AlOF (amorphous), reaction Al(acac)2* + F* + Sn(acac)2(g) → Al(acac)3* + SnF(acac)(g) at a top Al atom (originally bonded to 4 F and 2 O), 1.39 nm² supercell with the surface rebuilt by HSE06-D3(BJ)//r2SCAN+rVV10 (remark: not checked against measurements; a state may be metastable; crowded by its periodic images; one site of one small amorphous model) → reaction energy for uptake of the ligand 1.28 eV